Calculated properties

[DFT (r2SCAN)] Ti2VCo (#225): average volume per atom = 14 Å^3/atom
[DFT (r2SCAN)] Cs2BrClF8 (Immm): conduction-band effective mass = 16.00 m0
[DFT (r2SCAN)] La4AgZn (P4/mmm): spontaneous magnetization = 0.14 T, spin polarization ratio at the Fermi level = -8 %
[DFT (r2SCAN)] AgBiGe2O6 (#15): Ge 4s orbital occupancy per atom = 0.5, mean energy of the filled germanium 4s states measured from the valence band edge = -8.21 eV, Ge 4p orbital occupancy per atom = 1.0, mean energy of the filled germanium 4p states measured from the valence band edge = -5.09 eV, O 2p orbital occupancy per atom = 5.0, mean energy of the filled oxygen 2p states measured from the valence band edge = -3.47 eV
[DFT (r2SCAN)] Pd6SnSb (#123): formation energy from the elements = -0.4 eV atom⁻¹
[r2SCAN+U+rVV10] RbLiCuBr4 (#2): formation energy relative to the convex hull = 41 meV atom⁻¹, mass density = 3.90 g/cm³
[DFT (r2SCAN)] Pd5BiTe (#123): spectral reflectance R(λ) at 450 nm = 42 %, spectral reflectance R(λ) at 550 nm = 50 %, spectral reflectance R(λ) at 633 nm = 57 %, spectral reflectance R(λ) at 650 nm = 58 %
[DFT (r2SCAN)] La2Pt3Sb (Fmmm): nearest-neighbour spacing d(Pt–Pt) = 2.61 Å, nearest-neighbour Pt–Sb distance = 2.63 Å, nearest-neighbour La–Pt distance = 3.23 Å